Simulation summary

We ran B3LYP-D4/C-PCM with no outer waters on the aqueous [MoO3(OH)]⁻ ion (tetrahedral coordination, spin singlet) and found that its highest normal-mode frequency (harmonic) is 3765 1/cm.
When yttrium- and tantalum-codoped HfO2, space group Pbcn (No. 60), cation-site fractions 6.25% Y and 6.25% Ta (zero pressure, one Hf28Y2Ta2O64 SQS) is calculated with r2SCAN+rVV10, the ECN(O) is 2.9 and the mean bond length at O sites is 2.078 Å.
When an O atom (bonded to 2 In and 1 Zn; 3.48 Å from the defect) at an O vacancy (charge 0; the missing O was bonded to 1 In and 3 Zn; nearest metals In at 1.7 Å, Zn at 2.0 Å, Zn at 2.3 Å, Zn at 2.5 Å and Zn at 3.4 Å) in amorphous In-Ga-Zn-O (In:Ga:Zn = 3:1:2) is calculated with r2SCAN (remark: such values missed their lab check; a learned potential made the glass; it may ionize in a larger cell), the oxygen-17 quadrupolar coupling C_Q is 5.64 MHz and the EFG tensor asymmetry is 0.24.
When a freestanding (101)-oriented ZrO2 thin film 7 cation layers thick, cut from the ferroelectric orthorhombic Pca2_1 phase (polar axis along c, clean surfaces) is calculated with one-shot HSE06 on r2SCAN+rVV10 orbitals and geometries (remark: not checked against measurements), the parent-crystal ΔE vs. bulk monoclinic (P21/c) is 62.4 meV per cation.
We ran HISS on an O vacancy with added N near the interface of amorphous HfO2 on amorphous InGa3Zn2O8 (0.7 Å into the amorphous InGa3Zn2O8 from interface 1) (remark: one site in one model; includes a wider rearrangement of the stack; not checked against measurements) and found that its dissociation energy for release of a free N atom, defect charge q = +1 in both initial and final states is 4.13 eV.
We ran transition-state theory on r2SCAN+rVV10 on the reaction Si2H6(g) → SiH3* + SiH3* (dissociative adsorption; SiH3 goes to the Si atom and SiH3 to the Ge atom) at two neighbouring rebonded atoms at a step's foot (bare Si and bare Ge) on otherwise H-terminated Si(001)-(2×1) with rebonded SB steps (surface cell area 4.73 nm²) (remark: this method missed its lab check on barriers) and found that its log10[k(800 °C)/s⁻¹], starting from the adsorbed state is 10.5 and its log10[k(1000 °C)/s⁻¹], starting from the adsorbed state is 10.8.
We ran r2SCAN on an extra H atom in amorphous TiN (in one cell, at the most stable site, with nearby atoms Ti 1.85, Ti 1.90, Ti 1.91 Å away) (remark: a learned potential made the glass) and found that its H vibrational frequency (frozen host, lowest of three modes) is 1097 1/cm, its median of the three hydrogen vibration frequencies in the frozen-host approximation is 1250 1/cm and its highest of the three normal-mode frequencies of hydrogen in a rigid host is 1491 1/cm.
When a pair of neutral V and Kr atoms in vacuum (energetically lowest electronic state obtained) is calculated with scalar-relativistic r2SCAN, the energy of the highest occupied orbital at an internuclear distance of 1.2 Å is -3.87 eV, the energy of the highest occupied orbital at an internuclear distance of 1.3 Å is -3.64 eV, the energy of the highest occupied orbital at an internuclear distance of 1.4 Å is -3.49 eV, the energy of the highest occupied orbital at an internuclear distance of 1.5 Å is -3.31 eV, the energy of the highest occupied orbital at an internuclear distance of 1.6 Å is -3.07 eV and the energy of the highest occupied orbital at an internuclear distance of 1.8 Å is -2.71 eV.
When the gas-phase dissociative electron attachment e⁻ + InMe2(OH) → InMe2⁻ + OH is calculated with r2SCAN-D4//ωB97X-D3(BJ) (remark: not checked against measurements), the reaction threshold energy from thermochemistry at 0 K is 2.68 eV.
We ran ωB97X-D3(BJ) on the reactant complex of the gas-phase silylation AlF3 + SiH4 → Al(SiH3)F2 + HF (singlet) and found that its S_rel (298 K, 1 bar, separated reactants as zero) is -106.8 J/(mol K), its r_Al–H (extra reactant–reactant bond) is 1.88 Å, its Mayer bond order of the additional Al–H bond between the two reactants is 0.24 and its Σq_Hirshfeld (atoms of reactant 1) is -0.22 e.
We ran rev-vdW-DF2 on a C5H5 overlayer on Si-terminated CoSi2(111) (1.49 nm² surface supercell) (remark: the thin slab's top layer has slid) and found that its work function Φ at 3.4 nm⁻² is 4.11 eV and its Bader net charge per adsorbed species (mean) at 3.4/nm² is -0.85 e.
When the reaction Al(iPr-amd)(CH3)* → Al(iPr-amd)* + CH3* on Al-terminated θ-CuAl2(001) (iPr-amd: N,N'-diisopropylacetamidinate) is calculated with optB88-vdW//rev-vdW-DF2 (remark: the same calculation in rev-vdW-DF2 missed its lab check), the activation energy from the adsorbed reactant is 0.71 eV.
When the reaction O-H* + Ru(EtCp)2 → O-Ru(EtCp)* + EtCpH (Ru(EtCp)2 = bis(ethylcyclopentadienyl)ruthenium) at a full inhibitor layer of trimethoxy(propyl)silane (bound by Si(nPr)(OMe)3 + H* → SiC5H13O2* + CH4O; 1.8 per nm²) on TiN(111) terminated by a full O overlayer where the next N plane would sit, with one H per three O (supercell area 1.62 nm², p_gas = 10 Pa) is calculated with transition-state theory on r2SCAN+rVV10 (remark: not checked against measurements; an unconfirmed saddle; with estimated vibrations), the Arrhenius activation energy for reaction from the adsorbed state (250 °C) is 2.74 eV, the log10 of the prefactor of the reaction from the adsorbed state in s⁻¹ at 250 °C is 13.5, the log10 of the first-order rate constant for reaction of the adsorbed species, in s⁻¹, at 250 °C is -12.9 and the log10 of the reaction probability at 250 °C is -24.1.
We ran r2SCAN ΔSCF on carbon incorporated on the oxygen sublattice neighboring nitrogen incorporated on the oxygen sublattice in baddeleyite-type HfO2 (charge +3, on the O site with 3 Hf at 2.04 to 2.14 Å, atom: C with 1 N at 1.18 Å and 2 Hf at 2.41 to 2.47 Å, part of the defect) (remark: such values missed their lab check) and found that its C 1s BE shift referenced to the C_i defect with charge +4 is -4.90 eV, its initial-state term of ΔEB(C 1s) (reference: interstitial C, defect charge +4) is -4.39 eV and its final-state screening term in ΔEB(C 1s) relative to C_i(q = +4) is -0.51 eV.
We ran PBE0-D3(BJ)//ωB97X-D3(BJ) on the gas-phase reaction MoF6 + Si(NH2)(OSiH3)3 → Mo(NH2)F5 + SiF(OSiH3)3 (second reactant: a molecular model of an amino group on oxide; surface modeled: silicon oxynitride) (remark: not checked against measurements) and found that its ΔHr(T = 298 K) is -55.2 kJ/mol.
We ran RPBE ΔSCF on r2SCAN+rVV10 geometries on a Cl atom (bonded to B) of intact adsorbed BCl3 on bare Al(111) (coverage 0.91 per nm²) (remark: its lab check passed, but had no case like this) and found that its BE(Cl 2p3/2) relative to the Fermi edge with single-line experimental calibration is 199.23 eV.